Calculated properties

* the (203)[010] symmetric tilt grain boundary in C11b MoSi2: r2SCAN + Landauer transport (remark: this method missed its lab check on pure metals' clean boundaries; sensitive to the cell, as the crystal has few channels; may not be converged) areal resistance 15.5 fΩ m², average reflection probability R 67.2 %, specific Landauer conductance (per unit area) 0.04342 ×10¹⁵ S/m²
* an O vacancy with added 2 F near the interface of amorphous HfO2 on amorphous InGa3Zn2O8, 2.0 Å into the amorphous HfO2 from interface 1: HISS (remark: one site in one model; not checked against measurements) total detachment energy of 2 F to free atoms at unchanged charge state +1 8.79 eV, total detachment energy of 2 F to free atoms at unchanged charge state 0 11.72 eV
* CH3CH2CH2* → CH3CHCH2* + H* on the Mo/N-terminated β-Mo2N(001) surface: harmonic transition-state theory on r2SCAN+rVV10//rev-vdW-DF2 (remark: the same calculation in rev-vdW-DF2 missed its lab check on barriers) log10 k_f(200 °C) in s⁻¹ 9.2, log10 k_f(300 °C) in s⁻¹ 9.8, log10 k_f(400 °C) in s⁻¹ 10.3, log10 of the backward rate constant in site⁻¹ s⁻¹ at 300 °C and unit coverages 5.2
* gas-phase dissociative electron attachment e⁻ + RuCpCl(CO) → RuCp(CO) + Cl⁻: PBE0-D3(BJ)//ωB97X-D3(BJ) (remark: not checked against measurements) 0 K thermochemical threshold energy 0.51 eV
* a-InGaZnO (In:Ga:Zn = 1:3:6), O atom (bonded to 1 In, 1 Ga and 1 Zn; 3.62 Å from the defect) at interstitial H (charge -1; as a hydroxyl; nearest metals Ga at 2.4 Å, Zn at 2.6 Å, In at 2.7 Å, In at 2.7 Å and Zn at 3.0 Å): r²SCAN (remark: not checked against measurements; a learned potential made the glass; metals trap two of the electrons, and in HSE06 such forms are almost never as stable as charge +1; without the cell's charged background, about 0.2 eV higher per unit of positive charge; with the core hole its sign may differ) O 1s binding energy shift in the initial-state approximation, relative to the O mean in the pristine film -0.17 eV, O 1s binding energy shift without final-state effects, relative to the same atom in the absence of the defect 0.07 eV
* low-density a-InGaZnO4 (ρ = 4.75 g/cm³), O atom (bonded to 1 In and 2 Ga; 3.26 Å from the defect) at an O vacancy (charge +2; the missing O was bonded to 1 In, 1 Ga and 1 Zn; nearest metals Zn at 2.0 Å, In at 2.3 Å, Ga at 2.9 Å, Zn at 3.2 Å and Ga at 3.3 Å): HSE06 on r2SCAN geometries (remark: such values missed their lab check; a learned potential made the glass) ¹⁷O quadrupolar coupling constant C_Q 5.88 MHz
* gaseous C4H2, name: butadiyne: binary-encounter-Bethe (BEB) theory on Hartree-Fock orbitals with an ωB97M-V threshold (remark: not checked against measurements) total ionization cross section at an incident electron energy of 100 eV 7.65 Å², total ionization cross section at an incident electron energy of 200 eV 6.02 Å², total ionization cross section at an incident electron energy of 500 eV 3.51 Å², total ionization cross section at an incident electron energy of 1000 eV 2.13 Å²
* HfO2:Sn (polar orthorhombic, Pca2_1) with Sn on 6.25% of cation sites and 3.12% of O sites vacant, the vacancies uncompensated, stress-free, one quasi-random Hf30Sn2O62 cell: r2SCAN+rVV10 (remark: not checked against measurements) unit-cell edge length a 5.250 angstrom, lattice parameter b 5.002 angstrom, c 5.062 angstrom
* Ru(0001) fully covered with fcc-site H, surface Ru atom (bonded to 2 H and 9 Ru, and to N of the adsorbate; 0.1 Å above the adsorbate-free surface's top heavy atom; one of 2 alike) beside reacted NH (turned into NH2 (with H from the slab, on Ru)), coverage 0.99 per nm²: r2SCAN+rVV10 (remark: other products may be lower) shortest Ru-H bond distance 1.85 angstrom, longest Ru–H bond length 1.87 angstrom, minimum Ru–Ru bond length 2.57 angstrom, length of the longest ruthenium–ruthenium bond 2.77 angstrom, length of the Ru-N bond to the adsorbed species 2.09 angstrom
* AlFI2 adsorbed on Al/Co-terminated CoAl(110): optB88-vdW//rev-vdW-DF2 (remark: the same calculation in rev-vdW-DF2 missed its lab check on binding energies; an adsorbate has partly split; some starts fell apart, so it may be short-lived) harmonic Gibbs free energy of adsorption at 10 Pa and 200 °C -1.94 eV, harmonic Gibbs free energy of adsorption at 10 Pa and 300 °C -1.67 eV, harmonic Gibbs free energy of adsorption at 10 Pa and 400 °C -1.40 eV
* a-InGaZnO (In:Ga:Zn = 4:1:1), O atom (bonded to 1 In, 1 Ga and 2 Zn at 1.88 to 2.22 Å), defect-free, quenched sample 4: LAK on r2SCAN geometries (remark: such values missed their lab check; a learned potential made the glass) ¹⁷O quadrupolar coupling constant C_Q -3.19 MHz
* parallel bilayer of SnS2 on ZrS2 in AbC CaB stacking, sites lettered from the bottom, anions in capitals, strained to a common lattice: LDA (remark: not checked against measurements) interlayer sliding energy measured from the AbC AbC registry 75.86 meV per unit cell, d_int (distance between the layers' facing atomic planes) 3.443 angstrom, potential step ΔV (upper minus lower vacuum) 179.2 mV